Computed values

With PW91, we obtain for MgZnSe2 (space group R3m) a calculated lowest direct band-gap energy E_dir of 1.775 eV.